Within PBEsol at r2SCAN's lattice, a silicon–silicon defect pair (SiZr–SiZr) in monoclinic zirconium(IV) oxide (charge 0, C1 symmetry) is found to have a mean distance from Si to 4 O neighbours (for the defect's Si with the shorter distance to its nearest O, 72-site cell, one k-point) of 1.663 Å and a mean distance from Si to 3 O neighbours (for the defect's Si with the longer distance to its nearest O, 72-site cell, one k-point) of 1.798 Å.